hybrid DFT (HSE06) gives CsUSbO$_6$ (No. 74) a computed least direct gap of 3.30 eV.
hybrid DFT (HSE06) predicts that YAlSe$_3$ (No. 6) has a computed least direct gap of 2.56 eV.
DFT (r2SCAN) predicts that spinel MgIn2O4 (Fd-3m) has a computed least direct gap of 2.60 eV.
hybrid DFT (HSE06) gives Sn2GeO6 (P42/mnm) a computed least direct gap of 2.94 eV and a computed band gap with spin-orbit coupling of 2.94 eV.